Computed values

We ran DFT (PBEsol) on BaCrNiAs2 in I-4m2, tetragonal (remark: doubtful) and found that its spin polarisation in the vicinity of the Fermi level is 30.91 %.